Simulation summary

compound & case & method & remark & transition-state energy referenced to the vapor-phase reactant [eV] \\
\hline
N2H4* decomposition to NH2NH* + H* over Ru(10-15) in the presence of coadsorbed ethylcyclopentadienyl (EtCp) at 1.8 nm⁻² & slab cell with a surface area of 1.69 nm² & r2SCAN+rVV10//rev-vdW-DF2 & the same calculation in rev-vdW-DF2 missed its lab check on clean surfaces' barriers; any barrier to entering the layer is left out & -0.91 \\
elementary step BH3* → BH2* + H* on I-covered Mo(321) with 6.3 preadsorbed I atoms per nm² & slab cell with a surface area of 1.11 nm² & optB88-vdW//rev-vdW-DF2 & the same calculation in rev-vdW-DF2 missed its lab check on clean surfaces' barriers; any barrier to entering the layer is left out & -1.71 \\